SCAN predicts that hexagonal CoAg in #187 (ferromagnetic) has an atomic volume of 14.3 Å³/atom. PET-MAD-S 1.6 (machine-learned potential) gives Pb11Bi in Pmm2 (-1.6% uniaxial strain along [001]) an atomic volume of 31.3 Å³/atom.